DFT results

Cu3ScAl2O6 (copper scandium aluminum oxide) (No. 12) by r²SCAN → K0 173 GPa
intermetallic Co2Ni4Pt3 (No. 12) by PET-OMat-S (machine-learned potential) → K0 212 GPa
CoRh3Si8 (P422) by GGA-PBEsol → K0 193 GPa
LuCu2GaS4 (lutetium copper gallium sulfide) (No. 82) by PET-OMat-S (machine-learned potential) → K0 72 GPa
TaRh (P4/nmm) by r²SCAN → K0 228 GPa
InB3Sb2As2 (No. 38) by GGA-PBEsol → K0 81 GPa
Ba2CoZnN (barium cobalt zinc nitride) (No. 123) by r²SCAN → K0 58 GPa
intermetallic LaPd2Au4 (No. 139) by PET-MAD-S 1.6 (machine-learned potential) → K0 122 GPa
Sc2ZnSb (scandium zinc antimonide) (No. 38) by GGA-PBEsol → K0 81 GPa
CsNaK4I6 (cesium sodium potassium iodide) (No. 12) by GGA-PBEsol → K0 12 GPa
Sc2B3N5 (No. 44) by MACE-MPA-0 (machine-learned potential) → K0 233 GPa
Sc4In2AsTe (No. 65) by r²SCAN → K0 64 GPa